Calculated properties

| Formula | Space group | System | Method | Typical Hf–Hf nearest-neighbor distance [Å] | Typical separation of Hf from its nearest Mo neighbour [Å] | Typical Mo–Mo nearest-neighbor distance [Å] |
|---|---|---|---|---|---|---|
| Mo | Im-3m, #229 | Hf randomly substituted for Mo, N_defects/N_sites = 12.0/100 | PBEsol | 2.99 | 2.73 | 2.67 |